Simulation summary

formula  symmetry  system  method  remark  result  experiment
zircon-type ZrSiO4  -  Si-site Na, on 1 of 6 sublattice sites  TM  doubtful: the moment doesn't fit the electron count, so bands are partly filled on this k-mesh  theoretical largest Eg near the Fermi energy 2.519 eV; theoretical gap between the highest occupied and lowest unoccupied levels 0.000 eV  undoped ZrSiO4 (body-centred tetragonal, I41/amd): band gap 6.5 eV (approximate)
rhombohedral BiFeO3  R3c  Fe-site Mn, on 1 of 6 sublattice sites  B3LYP  -  theoretical largest Eg near the Fermi energy 2.599 eV; theoretical gap between the highest occupied and lowest unoccupied levels 2.599 eV; total magnetic moment per cell 1 μ_B; largest local magnetic moment (spin contribution) 4.050 μ_B  -